DFT results

Formula; Symmetry; System; Theory; Remark; Result
rhombohedral LN; #161; Ti at the Nb position, sublattice concentration 1/8; TPSS; -; "total spin magnetic moment of the cell 1 μ_B; max. atomic spin moment m_s 0.150 μ_B"
Ga₂BAs₃; #156; neutral B interstitial, simulation box of 24 atoms; DFT-PBE; doubtful; "total spin magnetic moment of the cell 0.318 μ_B; max. atomic spin moment m_s 0.013 μ_B"
WMoSe4; P-3m1; Sb substituting for Se (site 2 of 4), 1 in 24; DFT (LDA); doubtful; "total spin magnetic moment of the cell 0.000 μ_B; max. atomic spin moment m_s 0.000 μ_B"
Ga2AlP2Sb; Imm2; Pb substituting for Ga (next to 2 P and 2 Sb), under -2.25% of biaxial strain in the (001) plane ({001} on the underlying tetragonal axes), 1 in 10; DFT-r2SCAN; doubtful; total spin magnetic moment of the cell 0.907 μ_B
Pb₂AlNbO₆; #123; F at the O position (next to 2 Al), 16.7% F doping; WC; doubtful; "total spin magnetic moment of the cell 0.000 μ_B; max. atomic spin moment m_s 0.000 μ_B"
rutile germanium oxide; #136; neutral Ge vacancy, simulation box of 24 atoms; DFT (LDA); doubtful: the moment doesn't fit the electron count, so bands are partly filled on this k-mesh; "total spin magnetic moment of the cell 3.656 μ_B; max. atomic spin moment m_s 0.495 μ_B"
In₂AlGaAs₃Sb; #6; neutral Sb vacancy, simulation box of 32 atoms; DFT (LDA); doubtful; "total spin magnetic moment of the cell 0.142 μ_B; max. atomic spin moment m_s 0.023 μ_B"
hexagonal gadolinium(III) oxide; #164; La at the Gd position, sublattice concentration 1/12; DFT-PBEsol; -; "total spin magnetic moment of the cell 77 μ_B; max. atomic spin moment m_s 6.767 μ_B"
MnFe5Se6; P-3m1; Sb substituting for Se (site 2 of 3), 1 in 18; DFT (LDA); doubtful; total spin magnetic moment of the cell 19.61 μ_B
YN; P63/mmc; Si substituting for N, 1 in 24; AM05; doubtful: the moment doesn't fit the electron count, so bands are partly filled on this k-mesh; "total spin magnetic moment of the cell 0.750 μ_B; max. atomic spin moment m_s 0.376 μ_B"
TiNbRu₂; #225; Mo at the Ti position, 12.5% Mo doping; DFT-PBEsol; -; "total spin magnetic moment of the cell 0.005 μ_B; max. atomic spin moment m_s 0.001 μ_B"
gallium(II) selenide; -; neutral Ga vacancy in a sheet, simulation box of 36 atoms; DFT-PBEsol; doubtful; total spin magnetic moment of the cell 0.998 μ_B